crystal, symmetry, system, functional, remark, result
triclinic C₁₀H₂₄Cu₂N₄O₈, "P1̄, No. 2", -, rVV10, not the ground state, computed Eg (direct) 0.705 eV
trigonal BiAs₂Te₃, "P3̄m1, No. 164", +2.4% [11̄00]/[0001] shear strain, HSE06+D3(BJ), -, computed Eg (direct) 0.157 eV
Sn4Se3Te, -, "sheet, on the lattice of Ge4Se3Te", DFT-HSE06, "doubtful: the cells may differ in a second way, such as a distortion that only some of them made, so their differences needn't come from the stated change", computed Eg (direct) 0.670 eV; hole effective mass mh* harmonically averaged over directions 0.097 m_0
Al2GeSe, I-42d, -1.6% biaxial strain in the (001) plane, DFT (LDA), -, computed Eg (direct) 1.335 eV